Within r2SCAN ΔSCF, the complex formed by a Nb atom occupying a Hf lattice site and a F interstitial in m-HfO₂ (charge 0, atom: F with 3 Hf at 2.14 to 2.46 Å and 6 O at 2.26 to 2.57 Å, part of the defect) (remark: such values missed their lab check, which had only other elements) is found to have a core-level F 1s binding-energy shift (relative to F on O's site at charge +1) of -2.01 eV, an initial-state part of the F 1s shift (relative to F on O's site at charge +1) of -1.81 eV and a final-state (screening) part of the F 1s shift (relative to F on O's site at charge +1) of -0.20 eV.